We ran PBE0-D3(BJ)//ωB97X-D3(BJ) on the gas-phase dissociative ionization e⁻ + In(OiPr)3 → In(OiPr)2⁺ + OiPr + 2 e⁻ (remark: not checked against measurements) and found that its thermodynamic threshold energy at 0 K is 9.75 eV.
When Hf0.5Zr0.5O2 (polar orthorhombic Pca2₁) doped with Bi on 18.8% of the cation sublattice and charge-balanced by vacancies on 4.69% of O sites (unstressed, one Hf13Zr13Bi6O61 special quasi-random structure, single-domain, long axis labelled 1, positive 3 along the polarization relative to the fluorite parent phase) is calculated with DFT-r2SCAN (remark: not checked against measurements), the piezoelectric coefficient e33 is -0.10 C/m2, the piezoelectric coefficient e31 is -0.86 C/m2, the piezoelectric coefficient e32 is -1.90 C/m2, the piezoelectric coefficient e15 is -0.12 C/m2 and the piezoelectric coefficient e24 is 0.56 C/m2.
We ran r2SCAN+rVV10 on wurtzite Ga0.75Sc0.25N with 8.33% La on the cation sublattice (no applied stress, one SQS realization with cell contents Ga32Sc12La4N48) and found that its volumetric mass density is 5.461 g/cm³, its effective polar-mode frequency perpendicular to the c-axis is 494 cm^-1 and its c-axis effective polar phonon wavenumber is 419 cm^-1.
We ran PBE0-D3(BJ)//ωB97X-D3(BJ) on gaseous NiCl2(OMe2) (name: dichloro(dimethyl ether)nickel) (remark: not checked against measurements) and found that its vertical ionisation energy (VIE) is 9.88 eV, its electron affinity (vertical) is 1.86 eV, its adiabatic electron affinity (AEA) with the anion as a loose complex of fragments is 2.22 eV and its vertical detachment energy of the anion (weakly bound fragments) is 3.13 eV.